Simulation summary

[ωB97X-D3(BJ)] gaseous Zr(SiH3)(NMe2)3⁺, doublet, cation of: tris(dimethylamido)(silyl)zirconium: Zr-Si distance = 2.698 Å, Zr-N distance (center to ligand) = 2.010 Å, N-Zr-N angle = 116 degrees, smallest N-Zr-Si angle = 78 degrees, largest N-Zr-Si angle = 79 degrees